anatase TiO2 (112) (bulk I41/amd, free-standing slab, 8 cation layers), before adsorption
functional: r2SCAN+rVV10
remark: not checked against measurements
surface stress along the cell's 5.34 Å edge (positive if tensile): -1.42 N/m
surface stress perpendicular to the cell's 5.34 Å edge (positive if tensile): -0.05 N/m
magnitude of the shear surface stress along the cell's 5.34 Å edge: 0.00 N/m